Calculations on Eu2O2Br (I4/mmm) with PBE yield a highest magnetic moment on any atom of 6.27 Bohr magnetons, a saturation magnetic polarisation Js of 1.39 T, a Fermi-level spin polarization magnitude of 100 % and an energy gain of the FM state over the most stable alternative spin configuration of 1 meV per magnetic atom.
Calculations on Ca2Mn5In3 (I4/mmm) with r2SCAN (remark: the magnetic order is undecided) yield a highest magnetic moment on any atom of 4.06 Bohr magnetons, a saturation magnetic polarisation Js of 0.63 T, a Fermi-level spin polarization magnitude of 46 % and an energy gain of the FM state over the most stable alternative spin configuration of -116.1 meV per magnetic atom.
With r2SCAN+U+rVV10, we obtain for VTcCl6 (P2/m) a highest magnetic moment on any atom of 2.25 Bohr magnetons, a saturation magnetic polarisation Js of 0.00 T, a Fermi-level spin polarization magnitude of 0.0 % and an energy gain of the FM state over the most stable alternative spin configuration of -54 meV per magnetic atom.
With PBE, we obtain for UMgRu2 (Fm-3m) a highest magnetic moment on any atom of 1.24 Bohr magnetons, a saturation magnetic polarisation Js of 0.20 T, a Fermi-level spin polarization magnitude of 69 % and an energy gain of the FM state over the most stable alternative spin configuration of 33 meV per magnetic atom.